DFT results

Ba2Cd (I4/mmm) by r2SCAN meta-GGA => density 4.52 g/cm3, formation energy ΔE_cp relative to the most competing phases -12 meV atom⁻¹, cohesive energy per atom 1.98 eV/atom, Fermi-level density of states 1.05 per eV per atom
LuNiGe2 (Cmcm) by r2SCAN meta-GGA => ΔE_f -0.63 eV/atom
YMgTl2 (Fm-3m) by DFT (PBE) => net magnetic moment μ 0.00 μB/atom
FeIr7 (P4/mmm) by r2SCAN meta-GGA => mean atomic volume 14.0 Å³/atom
RuCu2Be3 (P-3m1) by r2SCAN meta-GGA => net magnetic moment μ 0.00 μB/atom
CaZrF6 (R-3) by r2SCAN+rVV10 => mean atomic volume 15.9 Å³/atom
ZrSCl (P3m1) by r2SCAN, from the optical spectrum => free-carrier plasma energy 3.66 eV
O-form P2O5 by r2SCAN meta-GGA => ΔE_f -2.11 eV/atom [measured: formation enthalpy -3096 kJ/mol for P4O10 (orthorhombic, 298 K)]
Pb2ThSe4 (I-42d) by r2SCAN+rVV10 => ΔE_f -1.20 eV/atom
tetragonal PbTiO3 (P4mm), temperature: 300, carriers: holes, doping: 19 by phonons at Γ and the response to a field (r2SCAN+rVV10) => low-frequency dielectric constant used as input to AMSET 69.0, effective POP energy 62 meV
LaLuAl2O6 (Pmn21) by r2SCAN meta-GGA => shear modulus G 121 GPa, modulus of elasticity in tension 304 GPa
Ca2GaAlSi2 (Imm2) by PBEsol, harmonic => lowest Γ-point optical phonon frequency (PBEsol, negative if imaginary) 72 cm^-1, highest Γ-point phonon frequency without LO-TO splitting (PBEsol) 422 cm^-1, lowest cell-doubling zone-boundary phonon frequency from PBEsol (imaginary frequencies given as negative) 34 cm^-1, GGA-PBEsol frequency of the leading phonon instability (negative, 0 if absent) 0 cm^-1, highest phonon frequency calculated with PBEsol 431 cm^-1, ⟨ω_ph⟩ from PBEsol 202 cm^-1
Ra2Pt (P63mc) by r2SCAN meta-GGA => ΔE_f -0.64 eV/atom
LaTh2 (P-3m1) by r2SCAN meta-GGA => ΔE_f 0.01 eV/atom
SrPd2Ga3 (P6/mmm) by r2SCAN+rVV10 => mean atomic volume 18.4 Å³/atom
Rb2Sr(SeO3)2 (R-3m) by r2SCAN meta-GGA => ΔE_f -1.79 eV/atom